{"formula": "Mn3Pb", "sg": "P6_3/mmc", "xc": "LDA", "magnetic moment [μB/atom]": 2.69}